Q: What does r²SCAN give for orthorhombic SrZn5 [Cmcm]?
A: The bare intraband plasma frequency ħω_p is 4.61 eV, the lowest of the three principal unscreened plasma energies is 4.25 eV, the energy of the lowest plasmon mode is 11.26 eV, the solar absorptance of an opaque sample is 37 %, the daylight transmission at 10 nm thickness is 16 % and the energy width ΔE of the hyperbolic window is 0.00 eV.

Task: estimate the r²SCAN+U+rVV10 result for monoclinic Cl6CsKV [Cm].
Answer: electron effective mass m* 3.60 m_e

Q: What does r²SCAN give for tetragonal Fe2Sb [P4/nmm] (remark: metallic, and in good metals electrons carry most of the heat)?
A: The bulk-to-shear modulus ratio is 2.03, the longitudinal sound velocity v_L is 4.41 km s⁻¹, the sound velocity v_T (shear mode) is 2.41 km s⁻¹, the mean sound velocity v_m is 2.68 km s⁻¹, the Debye temperature (Θ_D) is 315 K and the minimum lattice thermal conductivity is 0.80 W m⁻¹ K⁻¹.

Task: estimate the r²SCAN + SOC result for monoclinic HfMgNa2Te4 [P2/m].
Answer: valence-band spin splitting 0.00 meV, valence-band linear Rashba/Dresselhaus spin-splitting coefficient 0.00 eV Å, conduction-band spin splitting 0.00 meV and conduction-band spin-splitting constant α 0.00 eV Å

Q: What does r²SCAN+rVV10 give for monoclinic (H3O)CF3SO3 [P21/c]?
A: The electron effective mass at 4° from c* is 0.84 m_e, the electron effective mass along b is 1.0 m_e and the electron effective mass m_e* at 4° from a is 2.7 m_e.

Task: estimate the r²SCAN result for orthorhombic Mn6NbZr5 [Immm].
Answer: DOS at E_F 0.84 per eV per atom

Task: estimate the r²SCAN+rVV10 result for tetragonal As2BaSi [I-42d].
Answer: nearest-neighbour Si–As distance 2.36 Å and nearest-neighbour Ba–As distance 3.30 Å

Q: What does r²SCAN+rVV10 give for rhombohedral Cs6I8Sr [R-3]?
A: The nearest-neighbour Sr–I distance is 3.28 Å and the nearest-neighbour Cs–I distance is 3.81 Å.